We ran HSE06 with charge correction, and PBE+U band edges corrected to HSE06 on Ca in Al18Ga18N36 and found that its level above the valence edge is 1.041 eV.
We ran VASP (PBE) on C in Ga₁₅In₂₁N₃₆ (400 nm thick, doping 1E17 cm-3) and found that its level above the valence edge is 0.3435 eV, its log10 of the SRH lifetime is -5.65 s and its solar efficiency is 20.2 %.
We ran VASP (PBE+U) on the P center in Al₄Ga₃₂N₃₆ and found that its level above the valence edge is 0.07671 eV, its barrier to hole capture is 0.0180 eV, its log10 of the hole capture coefficient is -6.61 cm³/s and its luminescence energy is 3.24 eV.
We ran HSE06 with charge correction, and PBE+U band edges corrected to HSE06 on the C center in Al₁Ga₃₅N₃₆ and found that its level above the valence edge is 0.9762 eV.
We ran VASP (PBE) on Ca in Ga₁₉In₁₇N₃₆ (400 nm thick, doping 1E17 cm-3) and found that its level above the valence edge is 0.1516 eV, its log10 of the SRH lifetime is -3.45 s, its open-circuit voltage is 1.44 V and its solar efficiency is 17.9 %.
When As in GaN is calculated with VASP (PBE+U), the level above the valence edge is 0.2697 eV, the luminescence energy is 2.80 eV and the radiative electron capture coefficient is 7.06 10⁻¹³ cm³/s.
When calcium in Al₅Ga₁₄In₁₇N₃₆ of thickness 10 nm is calculated with VASP (PBE+U), the level above the valence edge is 0.5801 eV, the barrier to electron capture is 0.471 eV and the log10 of the SRH lifetime is -4.14 s.
When barium in Ga₁₈In₁₈N₃₆ of thickness 30 nm is calculated with VASP (PBE+U), the level above the valence edge is 1.042 eV, the barrier to electron capture is 0.0124 eV, the log10 of the SRH lifetime is -9.99 s and the internal quantum efficiency at 1000 A/cm² is 0.0467 %.